Calculated properties

Na₂SiN₂ [C2/m] / PET-OMat-S (machine-learned potential) / formation energy: -0.19 eV atom⁻¹